First-principles data

With DFT-r2SCAN, we obtain for Nb on Ba's site in rhombohedral BaTiO3 (space group R3m) a distance from the Nb atom to its nearest neighbour, O (charge +3) of 1.93 Å, a displacement of the Nb atom from the lattice site (charge +3) of 1.01 Å, a distance from the Nb atom to its nearest neighbour, O (charge +2) of 2.00 Å and a displacement of the Nb atom from the lattice site (charge +2) of 0.95 Å.